DFT results

Nb3V2Te4 (P2/m), double counting: fixed, bands: r2scan, kelvin: 600 by r2SCAN+DMFT at 600 K with a fixed double counting, paramagnetic → E_g (DMFT, paramagnetic) 0.0 eV, ratio of the DMFT effective mass to the band mass 1.24, Sommerfeld parameter γ per f.u. in dynamical mean-field theory (DMFT) 11.6 mJ/(mol K²), largest long-lived local moment of the paramagnet along a single axis from dynamical mean-field theory 0.23 Bohr magnetons, largest equal-time local moment along one axis in DMFT 1.90 Bohr magnetons
CuSn2Bi3 (P-3) by r2SCAN+rVV10 → net magnetization 0.01 T, magnitude of the spin polarization at the Fermi level 3 %, energy by which FM order is favored over the best competing order 10 meV per magnetic atom
TaZr4B2 (#36) by r2SCAN → net magnetization 0.00 μ_B/atom
Sn4C (#88) by r2SCAN → enthalpy of formation 0.45 eV per atom
Zn3Hg2Te5 (#122) by r2SCAN+rVV10 → enthalpy of formation -0.38 eV per atom
RhNiLiO4 (#74) by r2SCAN+U → incompressibility 114 GPa
Mo5AlO9 (#147) by r2SCAN+U → incompressibility 207 GPa
Hg3Cd4Te6I2 (Cm) by r2SCAN → computed lowest direct bandgap 1.14 eV
N2H8Rb3Al4TaF22 (#1) by DD-r2SCANH with spin-orbit coupling → smallest vertical gap relative to the band gap E_g, both from DD-r2SCANH 0.00 eV
(010) ZrMgLu3N5 surface (#8) by r2SCAN → specific surface energy 2.64 J/m2
ZnGeC (#2) by r2SCAN → enthalpy of formation 0.07 eV per atom
aluminium nitride (AlN) (#136) by G0W0 from r2SCAN → computed direct QP gap (G₀W₀+SOC) 6.00 eV, smallest vertical gap minus band gap by single-shot GW including spin-orbit effects 0.00 eV
Ge3Si (#51) by r2SCAN → mean atomic volume 22.1 A^3/atom
Sc2Sr3O6 (#167) by HSE06 → net magnetization 0.00 μ_B/atom
(112) PbSrAs2 surface (#122) by r2SCAN+rVV10 (remark: perhaps lowered by a distortion) → specific surface energy 0.33 J/m2
Cr3Ge2Te4 (#8) by r2SCAN → enthalpy of formation 0.07 eV per atom
HfTi2O5 (P63/mmc) by r2SCAN+U → maximum on-site magnetic moment 0.57 Bohr magnetons, net magnetization 0.00 T, energy by which FM order is favored over the best competing order -73 meV per magnetic atom
VLa2Te5 (#1) by r2SCAN+rVV10 → enthalpy of formation -1.36 eV per atom
Sc2Co2Se5 (#2) by r2SCAN+rVV10 → net magnetization 0.00 μ_B/atom
Nb5B3 (#65) by r2SCAN → net magnetization 0.00 μ_B/atom
PtPdMn (#6) by r2SCAN → shear elastic modulus 71 GPa, elastic modulus 188 GPa
Cu2MgGeSe4 (Pc) by r2SCAN+rVV10 → net magnetization 0.00 μ_B/atom
dimanganese silicate (Mn2SiO4) (#122) by r2SCAN+U → theoretical density 3.88 g/cm3, formation energy with respect to competing phases 13 meV/atom; vs measured: Mn2SiO4 (tephroite, Pnma): density 4.2 g/cm³
SnZrHfO5 (#36) by r2SCAN+rVV10 → computed lowest direct bandgap 1.54 eV
MnLiP (#166) by HSE06 → computed band gap 1.79 eV
cobalt monoselenide (CoSe) (#216) by r2SCAN+rVV10 → maximum on-site magnetic moment 2.21 Bohr magnetons, net magnetization 0.00 T, energy by which FM order is favored over the best competing order -204.5 meV per magnetic atom
Fe4ErSi2 (#58) by r2SCAN (remark: 4f moments left out; the magnetic order is undecided) → maximum on-site magnetic moment 2.54 Bohr magnetons, net magnetization 1.08 T, magnitude of the spin polarization at the Fermi level 32 %, energy by which FM order is favored over the best competing order 2 meV per magnetic atom
SnCdSb2 (#51) by r2SCAN+rVV10 → mean atomic volume 34.5 A^3/atom
TiGeMoO6 (#65) by r2SCAN+U → mean atomic volume 10.4 A^3/atom
Ge3MoN4 (#164) by r2SCAN → enthalpy of formation -0.24 eV per atom
SnPdFeGeS4 (#29) by r2SCAN+rVV10 → mean atomic volume 17.7 A^3/atom
Mn3Mo3C (#227) by r2SCAN → maximum on-site magnetic moment 3.09 Bohr magnetons, net magnetization 0.37 T, magnitude of the spin polarization at the Fermi level 14 %